DFT results

RPBE predicts that the fcc Cu Σ17(410)[001] STGB with a solute Ta atom (1 solute atom per 0.79 nm²) (remark: only its sign in r2SCAN was checked against measurements) has a change in ideal work of separation per segregant atom, Rice-Wang thermodynamic model, segregant at its most favourable site on either fracture surface (negative if embrittling) of 0.41 eV.
GGA-PBEsol predicts that La impurity at the Sigma 3 (111) symmetric tilt boundary about [11̄0] in bcc Mo (1 solute atom per 0.69 nm²) (remark: only its sign in r2SCAN was checked against measurements) has a free-surface minus interface segregation energy per solute atom (Rice-Wang, negative = embrittling), with the solute at its as-cleaved surface site of -1.06 eV.
RPBE gives silver at the Σ5 (310)[001] symmetric tilt grain boundary in fcc iridium (1 solute atom per 0.94 nm²) (remark: only its sign in r2SCAN was checked against measurements) a change in ideal work of separation per segregant atom, Rice-Wang thermodynamic model, segregant at its most favourable site on either fracture surface (negative if embrittling) of -1.27 eV.